DFT results

Formula  Symmetry  System  Functional  Remark  Result
IrAl  Pm-3m  free-standing 0.49 nm diameter [110] nanowire, 6 atoms per repeat, as Al3Ir3  r²SCAN  not checked against measurements; magnetic here, unlike the bulk, perhaps spuriously  energy per atom relative to the bulk crystal at 0 K 1.963 eV per atom; effective surface energy γ_eff at 0 K (excess energy per nominal area) 2.88 J/m²
MoP  P-6m2  free-standing 1.43 nm thick (0001) film, 9 atomic layers, both faces Mo-terminated  PBEsol on rescaled r²SCAN geometries  not checked against measurements  excess energy with respect to bulk at 0 K with metallic molybdenum as the reference for surplus atoms 0.432 eV per atom; surface energy per nominal area at 0 K (excess atoms referenced to Mo metal) 3.49 J/m²
tungsten disilicide  I4/mmm, #139  free-standing 0.45 nm thick (110) film, 2 atomic layers  RPBE on rescaled r²SCAN geometries  not checked against measurements  energy per atom relative to the bulk crystal at 0 K 0.783 eV per atom; effective surface energy γ_eff at 0 K (excess energy per nominal area) 2.08 J/m²
nickel monoaluminide  Pm3̄m, #221  free-standing 1.71 nm diameter [100] nanowire, 56 atoms per repeat, as Al28Ni28  RPBE on rescaled r²SCAN geometries  not checked against measurements  energy per atom relative to the bulk crystal at 0 K 0.326 eV per atom; effective surface energy γ_eff at 0 K (excess energy per nominal area) 1.83 J/m²
titanium disilicide  Fddd, #70  free-standing 1.49 nm thick (001) film, with a the shortest axis and c the longest, 7 atomic layers  RPBE on rescaled r²SCAN geometries  not checked against measurements  energy per atom relative to the bulk crystal at 0 K 0.208 eV per atom; effective surface energy γ_eff at 0 K (excess energy per nominal area) 1.74 J/m²
tantalum nitride  P6̄m2, #187  free-standing 1.07 nm diameter [0001] nanowire, 24 atoms per repeat, as Ta12N12  PBEsol on rescaled r²SCAN geometries  not checked against measurements  energy per atom relative to the bulk crystal at 0 K 0.724 eV per atom; effective surface energy γ_eff at 0 K (excess energy per nominal area) 2.90 J/m²
tungsten carbide  P6̄m2, #187  free-standing 1.06 nm diameter [0001] nanowire, 24 atoms per repeat, as W12C12  r²SCAN  not checked against measurements; magnetic here, unlike the bulk, perhaps spuriously  energy per atom relative to the bulk crystal at 0 K 0.887 eV per atom; effective surface energy γ_eff at 0 K (excess energy per nominal area) 3.60 J/m²
niobium phosphide  I4₁md, #109  free-standing 0.49 nm diameter [100] nanowire, 4 atoms per repeat, as Nb2P2  PBEsol on rescaled r²SCAN geometries  not checked against measurements  energy per atom relative to the bulk crystal at 0 K 1.929 eV per atom; effective surface energy γ_eff at 0 K (excess energy per nominal area) 2.42 J/m²
Pt  Fm-3m  free-standing 4.98 nm thick (111) film, 22 atomic layers  r²SCAN on rescaled PBEsol geometries  not checked against measurements  energy per atom relative to the bulk crystal at 0 K 0.064 eV per atom; effective surface energy γ_eff at 0 K (excess energy per nominal area) 1.66 J/m²
copper dialuminide  I4/mcm, #140  free-standing 1.84 nm thick (110) film, 17 atomic layers, both faces Al-terminated and cut 1.35 Å above the next Al layer  r²SCAN  not checked against measurements  excess energy with respect to bulk at 0 K with metallic aluminum as the reference for surplus atoms 0.111 eV per atom; surface energy per nominal area at 0 K (excess atoms referenced to Al metal) 1.13 J/m²
nickel monosilicide  Pnma, #62  free-standing 0.6 nm diameter [010] nanowire, 8 atoms per repeat, as Ni4Si4  r²SCAN  not checked against measurements  energy per atom relative to the bulk crystal at 0 K 1.073 eV per atom; effective surface energy γ_eff at 0 K (excess energy per nominal area) 2.18 J/m²
nickel disilicide  Fm3̄m, #225  free-standing 0.81 nm diameter [110] nanowire, 15 atoms per repeat, as Ni5Si10  PBEsol on rescaled r²SCAN geometries  not checked against measurements; run without spin, though it may be magnetic  energy per atom relative to the bulk crystal at 0 K 0.698 eV per atom; effective surface energy γ_eff at 0 K (excess energy per nominal area) 1.73 J/m²
osmium  P6₃/mmc, #194  free-standing 1.16 nm diameter [10-10] nanowire, 36 atoms per repeat  RPBE on rescaled r²SCAN geometries  not checked against measurements  energy per atom relative to the bulk crystal at 0 K 1.078 eV per atom; effective surface energy γ_eff at 0 K (excess energy per nominal area) 3.52 J/m²
iridium  Fm3̄m, #225  free-standing 1.36 nm thick (110) film, 10 atomic layers  RPBE on rescaled r²SCAN geometries  not checked against measurements  energy per atom relative to the bulk crystal at 0 K 0.349 eV per atom; effective surface energy γ_eff at 0 K (excess energy per nominal area) 2.61 J/m²
Ag  Fm-3m  free-standing 1.51 nm diameter [110] nanowire, 30 atoms per repeat  r²SCAN  not checked against measurements  energy per atom relative to the bulk crystal at 0 K 0.294 eV per atom; effective surface energy γ_eff at 0 K (excess energy per nominal area) 1.03 J/m²
CoAl  Pm-3m  free-standing 1.8 nm thick (110) film, 9 atomic layers  GGA-PBEsol  not checked against measurements  energy per atom relative to the bulk crystal at 0 K 0.188 eV per atom; effective surface energy γ_eff at 0 K (excess energy per nominal area) 2.40 J/m²
tantalum phosphide  I4₁md, #109  free-standing 1.09 nm thick (112) film, 10 atomic layers, unlike faces with the top one Ta-terminated  r²SCAN  not checked against measurements; magnetic here, unlike the bulk, perhaps spuriously  energy per atom relative to the bulk crystal at 0 K 0.424 eV per atom; effective surface energy γ_eff at 0 K (excess energy per nominal area) 2.34 J/m²
niobium  Im3̄m, #229  free-standing 1.32 nm diameter [100] nanowire, 25 atoms per repeat  RPBE on rescaled r²SCAN geometries  not checked against measurements  energy per atom relative to the bulk crystal at 0 K 0.722 eV per atom; effective surface energy γ_eff at 0 K (excess energy per nominal area) 2.07 J/m²
Ta  Im-3m  free-standing 1.81 nm thick (111) film, 19 atomic layers  RPBE on rescaled r²SCAN geometries  not checked against measurements  energy per atom relative to the bulk crystal at 0 K 0.329 eV per atom; effective surface energy γ_eff at 0 K (excess energy per nominal area) 2.59 J/m²
PtSi  Pnma  free-standing 1.08 nm thick (010) film, 6 atomic layers  RPBE on rescaled r²SCAN geometries  not checked against measurements  energy per atom relative to the bulk crystal at 0 K 0.219 eV per atom; effective surface energy γ_eff at 0 K (excess energy per nominal area) 1.23 J/m²
Co  P63/mmc  free-standing 0.58 nm diameter [0001] nanowire, 10 atoms per repeat  r²SCAN on rescaled PBEsol geometries  not checked against measurements  energy per atom relative to the bulk crystal at 0 K 1.247 eV per atom; effective surface energy γ_eff at 0 K (excess energy per nominal area) 2.74 J/m²
titanium nitride  Fm3̄m, #225  free-standing 0.61 nm thick (111) film, 5 atomic layers, both faces Ti-terminated  PBEsol on rescaled r²SCAN geometries  not checked against measurements  excess energy with respect to bulk at 0 K with metallic titanium as the reference for surplus atoms 0.379 eV per atom; surface energy per nominal area at 0 K (excess atoms referenced to Ti metal) 1.98 J/m²
aluminum  Fm3̄m, #225  free-standing 1.15 nm thick (111) film, 5 atomic layers  r²SCAN  not checked against measurements  energy per atom relative to the bulk crystal at 0 K 0.164 eV per atom; effective surface energy γ_eff at 0 K (excess energy per nominal area) 0.95 J/m²
molybdenum  Im3̄m, #229  free-standing 1.18 nm diameter [111] nanowire, 19 atoms per repeat  RPBE on rescaled r²SCAN geometries  not checked against measurements  energy per atom relative to the bulk crystal at 0 K 0.940 eV per atom; effective surface energy γ_eff at 0 K (excess energy per nominal area) 2.80 J/m²
RuAl  Pm-3m  free-standing 1.56 nm diameter [111] nanowire, 74 atoms per repeat, as Al37Ru37  r²SCAN  not checked against measurements; magnetic here, unlike the bulk, perhaps spuriously  energy per atom relative to the bulk crystal at 0 K 0.556 eV per atom; effective surface energy γ_eff at 0 K (excess energy per nominal area) 2.61 J/m²
cobalt monosilicide  P2₁3, #198  free-standing 0.44 nm thick (100) film, 8 atomic layers, both faces Co/Si-terminated and cut 1.32 Å above the next Co/Si layer  RPBE on rescaled r²SCAN geometries  not checked against measurements  energy per atom relative to the bulk crystal at 0 K 0.697 eV per atom; effective surface energy γ_eff at 0 K (excess energy per nominal area) 2.25 J/m²
Au  Fm-3m  free-standing 0.73 nm thick (110) film, 5 atomic layers  RPBE on rescaled r²SCAN geometries  not checked against measurements  energy per atom relative to the bulk crystal at 0 K 0.211 eV per atom; effective surface energy γ_eff at 0 K (excess energy per nominal area) 0.68 J/m²
CoSi2  Fm-3m  free-standing 0.38 nm thick (110) film, 2 atomic layers  PBEsol on rescaled r²SCAN geometries  not checked against measurements  energy per atom relative to the bulk crystal at 0 K 0.777 eV per atom; effective surface energy γ_eff at 0 K (excess energy per nominal area) 1.87 J/m²
AlPt  P2₁3, #198  free-standing 0.61 nm diameter [110] nanowire, 14 atoms per repeat, as Al7Pt7  r²SCAN  not checked against measurements; partly reconstructed from the ideal cut  energy per atom relative to the bulk crystal at 0 K 1.120 eV per atom; effective surface energy γ_eff at 0 K (excess energy per nominal area) 1.89 J/m²
dinickel silicide  Pnma, #62  free-standing 0.7 nm thick (001) film, 12 atomic layers, both faces Ni-terminated and cut 0.64 Å above the next Si layer  r²SCAN  not checked against measurements  energy per atom relative to the bulk crystal at 0 K 0.416 eV per atom; effective surface energy γ_eff at 0 K (excess energy per nominal area) 2.19 J/m²
rhodium silicide  Pnma, #62  free-standing 0.47 nm diameter [001] nanowire, 8 atoms per repeat, as Rh4Si4  RPBE on rescaled r²SCAN geometries  not checked against measurements; partly reconstructed from the ideal cut  energy per atom relative to the bulk crystal at 0 K 1.277 eV per atom; effective surface energy γ_eff at 0 K (excess energy per nominal area) 1.71 J/m²
Ru  P63/mmc  free-standing 2.99 nm thick (0001) film, 14 atomic layers  RPBE on rescaled r²SCAN geometries  not checked against measurements  energy per atom relative to the bulk crystal at 0 K 0.139 eV per atom; effective surface energy γ_eff at 0 K (excess energy per nominal area) 2.41 J/m²